* FePdNi4 in C2/m, monoclinic, (110) surface, film thickness 9.6 Å: r²SCAN work function Φ 4.46 eV
* TiNb4Ge3 in I4/mcm, tetragonal, (101) surface, film thickness 11.2 Å: vdW-DF3-opt2 (remark: doubtful: it includes the strain energy of another functional's geometry) surface energy per unit area 2.11 J/m²